Simulation summary

Q: What does hybrid DFT (HSE06) give for the vacancy-B pair (Va_N–B_Si) in sinoite (disilicon dinitride oxide) (ground-state structure at each charge state q) (remark: the pair may not be bound; not checked against measurements)?
A: The lowest principal value of the elastic dipole (positive if it expands the crystal) (charge -2, Fermi level at the valence band top) is -5.4 eV, the middle principal value of the elastic dipole (positive if it expands the crystal) (charge -2, Fermi level at the valence band top) is 6.2 eV and the highest principal value of the elastic dipole (positive if it expands the crystal) (charge -2, Fermi level at the valence band top) is 10.9 eV.

Task: estimate the hybrid DFT (HSE06) result for the Sc-Al pair (Sc_Si–Al_Si) in 4H-carborundum [P6_3mc, hexagonal] (ground-state structure at each charge state q) (remark: the pair may not be bound; not checked against measurements).
Answer: lowest principal value of the elastic dipole (positive if it expands the crystal) (charge -2, Fermi level at the valence band top) 18.7 eV, middle principal value of the elastic dipole (positive if it expands the crystal) (charge -2, Fermi level at the valence band top) 19.9 eV and highest principal value of the elastic dipole (positive if it expands the crystal) (charge -2, Fermi level at the valence band top) 21.6 eV

Task: estimate the hybrid DFT (HSE06) result for the Li-C pair (Li_i–C_Si) in low quartz (silicon(IV) oxide) (ground-state structure at each charge state q) (remark: not checked against measurements).
Answer: lowest principal value of the elastic dipole (positive if it expands the crystal) (charge -1, Fermi level at the valence band top) -6.7 eV, middle principal value of the elastic dipole (positive if it expands the crystal) (charge -1, Fermi level at the valence band top) 6.3 eV and highest principal value of the elastic dipole (positive if it expands the crystal) (charge -1, Fermi level at the valence band top) 10.6 eV

Task: estimate the DD-r2SCAN result for the Si-Ca pair (Si_Ga–Ca_Ga) in β-gallia (ground-state structure at each charge state q) (remark: not checked against measurements).
Answer: lowest principal value of the elastic dipole (positive if it expands the crystal) (charge 0) 5.4 eV, middle principal value of the elastic dipole (positive if it expands the crystal) (charge 0) 9.6 eV and highest principal value of the elastic dipole (positive if it expands the crystal) (charge 0) 12.7 eV

Q: What does DFT (r2SCAN) give for the Ti-N pair (Ti_Hf–N_O) in ordered Hf0.5Zr0.5O2 [Pc, monoclinic] (ordered alloy, ground-state structure in each charge state) (remark: not checked against measurements)?
A: The lowest principal value of the elastic dipole (positive if it expands the crystal) (charge +3, Fermi level at the valence band top) is -3.5 eV, the middle principal value of the elastic dipole (positive if it expands the crystal) (charge +3, Fermi level at the valence band top) is 0.7 eV and the highest principal value of the elastic dipole (positive if it expands the crystal) (charge +3, Fermi level at the valence band top) is 8.7 eV.

Task: estimate the DD-r2SCAN result for the Zr-Y pair (Zr_Al–Y_Al) in α-aluminium oxide [R-3c, rhombohedral] (ground-state structure at each charge state q) (remark: the supercell may bias an open shell's anisotropy; not checked against measurements).
Answer: lowest principal value of the elastic dipole (positive if it expands the crystal) (charge -1, Fermi level at the valence band top) 38.0 eV, middle principal value of the elastic dipole (positive if it expands the crystal) (charge -1, Fermi level at the valence band top) 51.4 eV and highest principal value of the elastic dipole (positive if it expands the crystal) (charge -1, Fermi level at the valence band top) 62.1 eV

Q: What does hybrid DFT (HSE06) give for Si on Y's site next to Zr on Y's site in cubic Y2O3 [Ia-3] (in its lowest form at each charge) (remark: the pair may not be bound; not checked against measurements)?
A: The lowest principal value of the elastic dipole (positive if it expands the crystal) (charge +2, Fermi level at the valence band top) is -20.1 eV, the middle principal value of the elastic dipole (positive if it expands the crystal) (charge +2, Fermi level at the valence band top) is -18.0 eV and the highest principal value of the elastic dipole (positive if it expands the crystal) (charge +2, Fermi level at the valence band top) is -13.2 eV.

Q: What does HSEsol give for the Ti-Al pair (Ti_Hf–Al_Si) in zircon-type hafnium(IV) silicate (ground-state structure at each charge state q) (remark: not checked against measurements)?
A: The lowest principal value of the elastic dipole (positive if it expands the crystal) (charge -1, Fermi level at the valence band top) is -5.4 eV, the middle principal value of the elastic dipole (positive if it expands the crystal) (charge -1, Fermi level at the valence band top) is -4.8 eV and the highest principal value of the elastic dipole (positive if it expands the crystal) (charge -1, Fermi level at the valence band top) is 4.8 eV.

Task: estimate the hybrid DFT (HSE06) result for the S-Ca pair (S_O–Ca_Hf) in m-hafnium dioxide (ground-state structure at each charge state q) (remark: not checked against measurements).
Answer: lowest principal value of the elastic dipole (positive if it expands the crystal) (charge -2, Fermi level at the valence band top) 2.7 eV, middle principal value of the elastic dipole (positive if it expands the crystal) (charge -2, Fermi level at the valence band top) 21.0 eV and highest principal value of the elastic dipole (positive if it expands the crystal) (charge -2, Fermi level at the valence band top) 33.4 eV

Q: What does hybrid DFT (HSE06) give for a substitutional Sc impurity at the B site (Sc_B) in cubic boron monoarsenide (ground-state structure at each charge state q) (remark: not checked against measurements)?
A: The lowest principal value of the elastic dipole (positive if it expands the crystal) (charge +1, Fermi level at the valence band top) is 7.6 eV, the middle principal value of the elastic dipole (positive if it expands the crystal) (charge +1, Fermi level at the valence band top) is 23.5 eV and the highest principal value of the elastic dipole (positive if it expands the crystal) (charge +1, Fermi level at the valence band top) is 23.5 eV.

Task: estimate the hybrid DFT (HSE06) result for a Rh interstitial defect (Rh_i) in ZB gallium monoarsenide (ground-state structure at each charge state q).
Answer: lowest principal value of the elastic dipole (positive if it expands the crystal) (charge 0) 1.7 eV, middle principal value of the elastic dipole (positive if it expands the crystal) (charge 0) 3.7 eV and highest principal value of the elastic dipole (positive if it expands the crystal) (charge 0) 7.4 eV

Task: estimate the hybrid DFT (HSE06) result for the vacancy-Be pair (Va_Zn–Be_Zn) in zincite (zinc monoxide) (most stable configuration on the diffusion path) (remark: a rival form or path lies close; not checked against measurements).
Answer: lowest principal value of the elastic dipole (positive if it expands the crystal) (charge -2, Fermi level at the valence band top) -10.9 eV, middle principal value of the elastic dipole (positive if it expands the crystal) (charge -2, Fermi level at the valence band top) -10.2 eV and highest principal value of the elastic dipole (positive if it expands the crystal) (charge -2, Fermi level at the valence band top) -7.6 eV